DFT results

Formula; Symmetry; Method; Remark; Static dielectric constant κ; experiment
magnesium niobate; Pbcn; DFT-PBE; -; 24; static permittivity = 21 (ceramic, 298 K)
rock-salt rubidium chloride; -; DFT-PBEsol; -; 5; static permittivity = 4.92 (298 K)
wurtzite CdSe; P63mc; r2SCAN+rVV10; -; 10; static permittivity = 10.6 (wurtzite, 300 K)
yttrium gallium garnet (Y₃Ga₅O₁₂); -; r2SCAN+rVV10; -; 12; static permittivity = 11.56 (ceramic, sintered at 1500 C)
cubic double perovskite barium magnesium tungstate; -; r2SCAN+D4; -; 20; static permittivity = 19 (complex perovskite, at microwave frequency)
magnesium aluminate spinel; Fd3̄m; hybrid DFT (HSE06); -; 8; static permittivity = 8.4 (spinel)
pyrite FeS2; Pa-3; r2SCAN+D3; -; 19; static permittivity = 26.31 (infrared reflectivity oscillator fit)
rynersonite (calcium metatantalate); -; RPBE; -; 64; CaTa2O6 (phase not stated): static permittivity = 21.2 (microwave dielectric ceramic)
barium tetratitanate; Pmmn; RPBE; -; 93; static permittivity = 38 (ceramic, at 4 GHz)
Ag₆Mo₁₀O₃₃; P1̄; HSEsol; it relaxed far from the starting structure; 13; static permittivity = 14 (ceramic, microwave frequency, sintered at 500 °C)
cryolite (sodium aluminum fluoride); -; B3LYP; -; 7; static permittivity = 8.13 (cryolite)
thortveitite-type Mn2P2O7; C2/m; RPBE; -; 19; static permittivity = 7.34 (ceramic, microwave frequency)